First-principles data

* amorphous SiO2 with 4.1 OH per nm², band of the antisymmetric N-C stretch of CH3 bonded to N (mixed with the skeletal bend at Si bonded to C, two N and O; rock of CH3 bonded to N; one mode per cell) at the reacting site after the step O-H* + SiMe2(NMe2)2 → O-SiMe(NMe2)2* + CH4, 1.5 nm² cell: r2SCAN+rVV10 (remark: not checked against measurements; one small patch, and a learned potential made the glass; the product may have lower forms) out-of-plane IR intensity per cell 39 km/mol
* gaseous Ir(CO)(CNMe), name: carbonyl(methyl isocyanide)iridium: PBE0-D3(BJ)//ωB97X-D3(BJ) (remark: not checked against measurements; a ground state's spin is unsure; the ion may have a lower form) adiabatic ionization potential 7.46 eV